LAK with a full core hole on r2SCAN geometries predicts that an O atom (of a hydroxyl; neighbours Ga at 1.91 Å (which has 4 O), In at 2.29 Å (6 O), In at 2.33 Å (6 O); H at 0.991 Å; 0.99 Å from the defect) at interstitial H (charge +1; as a hydroxyl; nearest metals Ga at 2.4 Å, Ga at 2.5 Å, In at 2.5 Å, Ga at 2.6 Å and In at 2.8 Å) in amorphous ternary oxide containing indium and gallium in a mole ratio of 1 to 2 (convolved with a 1 eV broadening function, energies calibrated on the observed peak of ZnO) (remark: such values missed their lab check; a learned potential made the glass) has an oxygen K-edge XAS onset (0.25 Mb cross-section threshold) of 534.03 eV, an absorption-weighted mean photon energy ⟨E⟩ at the O K edge from 528 to 548 eV of 539.79 eV, a 1st peak energy in O K-XANES (of 3 peaks) of 535.6 eV, an energy of the 2nd of 3 peaks in the O K-edge XANES of 537.2 eV and a photon energy at the 3rd of 3 O K-edge absorption maxima of 539.3 eV.
LAK with a full core hole on r2SCAN geometries gives an O atom (neighbours Ga at 1.84 Å (which has 4 O), In at 2.12 Å (5 O), In at 2.12 Å (5 O)) in underdense amorphous InGaZnO4 of density 4.75 g/cm³ (defect-free quenched configuration #5, spectral broadening 1 eV, measured ZnO peak used as the energy calibration standard) (remark: such values missed their lab check; a learned potential made the glass) an oxygen K-edge XAS onset (0.25 Mb cross-section threshold) of 532.03 eV, an absorption-weighted mean photon energy ⟨E⟩ at the O K edge from 528 to 548 eV of 538.19 eV and a photon energy at the only peak of the oxygen K-edge X-ray absorption spectrum of 535.9 eV.
LAK with a full core hole on r2SCAN geometries predicts that an O atom (neighbours Zn at 1.97 Å (which has 4 O), In at 2.02 Å (5 O), Zn at 2.04 Å (5 O); 3.74 Å from the defect) at an O vacancy (charge 0; the missing O was bonded to 1 In and 3 Zn; nearest metals Zn at 1.9 Å, In at 2.2 Å, Zn at 2.3 Å, Zn at 2.3 Å and In at 3.3 Å) in amorphous ternary oxide containing indium and zinc in a mole ratio of 2 to 1 (convolved with a 1 eV broadening function, energies calibrated on the observed peak of ZnO) (remark: such values missed their lab check; a learned potential made the glass; includes a lasting rearrangement of the glass) has an oxygen K-edge XAS onset (0.25 Mb cross-section threshold) of 530.73 eV, an absorption-weighted mean photon energy ⟨E⟩ at the O K edge from 528 to 548 eV of 538.28 eV, a 1st peak energy in O K-XANES (of 3 peaks) of 532.5 eV, an energy of the 2nd of 3 peaks in the O K-edge XANES of 534.7 eV and a photon energy at the 3rd of 3 O K-edge absorption maxima of 541.3 eV.